Computed values

GdHBr [R-3m] / r2SCAN+rVV10 / volume: 20.9 Å^3/atom
tetragonal HfMnCo₂B [No. 127] / r²SCAN / volume: 11.5 Å^3/atom